Computed values

| formula | case | method | remark | result |
|---|---|---|---|---|
| the asymmetric 61.9° grain boundary (1 -5 5)/(-7 -1 1) (Σ17) in A15 Mo3Al | - | DFT (PBEsol) | not checked against measurements; may depend on the cell's size | γGB 2.07 J m⁻² |
| 4H-SiC | Se_C center, most stable geometry for each charge state | DFT (r2SCAN) | not checked against measurements | lowest eigenvalue of the elastic dipole tensor in charge state +2, with the Fermi level at the VBM (positive for lattice expansion) 12.8 eV; middle eigenvalue of the elastic dipole tensor, charge state +2, EF at the valence band maximum (positive for lattice expansion) 22.3 eV; largest eigenvalue of the defect force-dipole tensor at charge +2, with the Fermi level at the valence band edge (positive when the defect expands the lattice) 22.3 eV |